First-principles data

Compound  Symmetry  System  Theory  Remark  Result
rutile titanium(IV) oxide  P4₂/mnm  Nb–H complex (Nb_Ti–Hᵢ)  r2SCAN  sensitive to the host's soft mode  binding energy (energy released on pairing) for Nb_Ti[+1] + Hᵢ[+1] → (Nb_Ti–Hᵢ)[+2] -0.01 eV
SrY2O4  Cmcm  interstitial O  r2SCAN with HSE06 band edges  -  ZPL energy for hole capture by the -2 charge state 2.50 eV; dFC (hole capture, initial charge state -2) 1.27 eV; average phonon energy ⟨ħω⟩ for hole trapping at a defect of charge -2 45 meV; lower bound to the Huang-Rhys S factor for hole capture at a centre in charge state -2 28.4; classical activation energy for non-radiative capture of a hole by the defect with charge -2 0.30 eV; emission maximum assuming radiative hole capture by a center of charge -2 1.23 eV
dicopper telluride (Cu₂Te)  C2/m  -  r2SCAN+rVV10  -  bulk layer spacing d 7.42 Å; closest atomic contact between neighboring layers 3.89 Å
Ta2AlC MAX phase  P63/mmc  (10-11) surface, ending in C over Al  r2SCAN  -  work function 4.52 eV